Compound & Space group & Functional & Result \\
\hline
MnPd$_5$Sn & P4/mmm, No. 123 & r²SCAN & sizes of spin moments (with spin-orbit coupling, Mn) 4.18 μB; net spin moment (with spin-orbit coupling) 4.30 μB per formula unit \\
YNi$_8$Si$_3$ & C2/c, No. 15 & r²SCAN & states at the Fermi level per eV per atom of its element (Y 4d) 0.46; states at the Fermi level per eV per atom of its element (Ni 3d) 0.73; states at the Fermi level per eV per atom of its element (Si 3p) 0.37 \\
KCuF$_6$ & R$\bar{3}$m, No. 166 & r²SCAN & calculated band gap 1.06 eV \\
Cr3Fe & Cmmm & r²SCAN & unscreened plasma energy of free electrons 2.07 eV; least unscreened plasma energy over polarisations 1.74 eV; lowest plasmon 15.77 eV; sunlight absorbed by an opaque piece 46 %; daylight through a 10 nm film 18 %; width of hyperbolic range 0.00 eV \\
FeSeS & P2/m, No. 10 & r2SCAN shifted to the HSE06 gap & refractive index at long wavelengths 3.92; electronic permittivity 15.3; refractive index at 589 nm 5.35; birefringence at long wavelengths 0.530; birefringence at 589 nm 1.598; onset of direct absorption at 1 per μm 1.74 eV \\
CaGdNi$_2$P$_2$ & P6$_3$/mmc, No. 194 & r²SCAN & permittivity at 633 nm (ε1) 2.6; permittivity at 633 nm (ε2) 12 \\
C20H30N8O8 & P-1 & r2SCAN+rVV10 & bulk modulus 12 GPa \\
LiSi$_2$As$_3$ & Cc, No. 9 & r²SCAN & electron effective mass 0.33 m_e \\